First-principles data

rMS-RPBEl run on SnTeS4, Bi substituting for Sn in a sheet, 1 in 12 (remark: doubtful) finished: total magnetization of the cell = 1 Bohr magnetons
DFT-PBEsol run on intermetallic Ni₃Cu₂Al in C2/m, #12 finished: unit cell dimension a = 6.800 Å, unit-cell parameter b = 4.005 Å, c-axis lattice parameter = 4.867 Å, theoretical density = 8.274 g/cc, average nearest-neighbor distance = 2.420 Å, average distance from Al to its 8 nearest neighbors = 2.428 Å
DFT-PBEsol run on intermetallic RhPt₂Zn in I4/mmm, #139 finished: lowest ω_opt(Γ) (< 0 if imaginary) = 79.43 cm-1
mBJ run on SrCaTi2N4 in P4mm, neutral Sr interstitial, 32-atom cell finished: computed maximum gap around the Fermi energy = 1.647 eV, computed HOMO-LUMO energy gap ΔE_HL = 0.000 eV
DFT-HSE06 run on intermetallic YPt₂Ni₃ in P6/mmm, #191 (remark: doubtful) finished: spin polarization ratio near the Fermi energy = -35.07 %, highest spin moment of any atom = 0.930 Bohr magnetons
DFT-PBEsol run on intermetallic LaCu₂Ga₃ in P6/mmm, #191 finished: density of electronic states g(E) within roughly 0.4 eV on either side of the Fermi level = 0.329 states/eV per atom
DFT-HSE06 run on intermetallic Nb₃MoAl₄ in I4mm, #107 finished: formation enthalpy = -0.23 eV/atom
rVV10 run on Pt₂S₂SeTe in P2/m, #10, neutral point defect V_{Pt} (next to 4 S and 2 Se), cell size N_atoms = 24 finished: density of electronic states g(E) within roughly 0.4 eV on either side of the Fermi level = 0.402 states/eV per atom
DFT-r2SCAN run on Ti12PtIn3 in P4/mmm finished: density of electronic states g(E) within roughly 0.4 eV on either side of the Fermi level = 1.282 states/eV per atom
DFT-HSE06 run on intermetallic TiWCu(100) slab in P4/nmm, #129, t_film = 4.7 Å finished: computed band gap E_g = 0.00 eV
MS-B86bl run on PdSe₆Cl₂ in P2₁/c, #14, neutral point defect V_{Se} (site 3 of 3), 36-site supercell, all Δμ = 0 relative to the elemental phases (remark: doubtful: it includes the strain energy of another functional's geometry) finished: formation energy = 0.31 eV
DFT-HSE06 run on D022 TaAl₃, point defect Zn_{Ta}, on 1 of 9 sublattice sites finished: substitution energy = 2.65 eV
SCAN run on rock-salt InAs in Fm-3m, Te substituting for As, 1 in 16 (remark: doubtful: it includes the strain energy of another functional's geometry) finished: substitution energy = -0.46 eV
DFT-r2SCAN run on Na2CdSiSe4 in I-42m, (100) surface, 11.2 Å film finished: conduction band minimum below the vacuum level = 3.54 eV
DFT-PBEsol run on intermetallic Ba₂InGaBi₂ in Pm, #6 finished: conduction-band effective mass = 0.52 m0
DFT-PBEsol run on intermetallic Y₂Pt₃PdCd₂ in Cm, #8 finished: computed band gap E_g = 0.00 eV